Formula; System; Method; Remark; ΔE_ads, reactive, from the gas phase (exothermic < 0) [eV]
HI on Si(100)-(2×1) bearing an OH–H pair on every dimer in the same-side (non-alternating) arrangement along the row; coverage 0.85 per nm², reacted: split into I (on Si) and H (on Si), 1 I-H bond opened; ωB97M-V//r2SCAN+rVV10; "not checked against measurements; other products may be lower"; -0.65
N,N'-dimethyl-2,4-pentanediimine (enamine) adsorbed on α-cristobalite SiO2(101) with 4.9 single silanols per nm²; coverage 0.61 per nm², reacted: C7H15N2 (with H from the surface, unbound); rev-vdW-DF2//r2SCAN+rVV10; "the same calculation in r2SCAN+rVV10 missed its lab check; other products may be lower"; -1.23